{"formula": "rhombohedral PtSnBr6", "sg": "R3, #146", "xc": "rev-vdW-DF2", "volume [Å³ per atom]": 31}
{"formula": "monoclinic CsCuH2", "sg": "C2/c, #15", "xc": "AFQMC on cohesion (against r2SCAN)", "correction by AFQMC to the cohesive energy [eV per atom]": -0.07}